Calculated properties

- Nb3LaO6 in P6322: DD-RSH-CAM with spin-orbit coupling computed band gap 2.29 eV